lithium iron germanide LiFe<sub>6</sub>Ge<sub>4</sub> in R-3m, No. 166, (0001) face, 12.8-Å-thick slab by DFT-LDA → E<sub>vac</sub> − E<sub>F</sub> 5.0 eV